| compound | symmetry | functional | bulk modulus [GPa] |
|---|---|---|---|
| Bi2O6TiZn | R3 | PBEsol | 103 |